initially bare Al(110), then modified (added Cl: 4.4 per nm²), recoil ejection of Al from the surface, kick along the outward normal to the Al atom, which has 7 Al-Al and 2 Al-Cl bonds to the surface and lies 2.12 Å below the highest atom, 0.90 nm² cell at 0 K / r2SCAN molecular dynamics (remark: this method missed its lab check on differences between elements' cohesive energies; it probably has to squeeze past another atom) / threshold recoil energy 9.89 eV / recoil-threshold to frozen-atom-removal energy ratio 2.39
initially bare Mo(100), then modified (added N: 7.6 per nm²), recoil ejection of N from the surface, kick along the outward normal to the N atom, which has 4 N-Mo bonds to the surface and lies 0.03 Å below the highest atom, 0.79 nm² cell at 0 K / r2SCAN molecular dynamics (remark: this method missed its lab check on differences between elements' cohesive energies) / threshold recoil energy 7.37 eV / recoil-threshold to frozen-atom-removal energy ratio 1.04